Simulation summary

monoclinic NiZn₇Hg₈O₁₆ (space group C2/m)
functional: r2SCANh
remark: the magnetic order is undecided
maximum on-site magnetic moment: 1.69 Bohr magnetons
μ_0M_s: 0.05 T
E(lowest non-FM order) − E(FM): 0.0 meV per magnetic atom

rhombohedral Ta₁₅Rb₂O₃₂ (space group R3̄)
functional: r2SCAN, with faces that a learned potential relaxed and DFT didn't
formation energy of a 5 nm nanoparticle from MLIP-relaxed slabs (no DFT relaxation): -2.779 eV/atom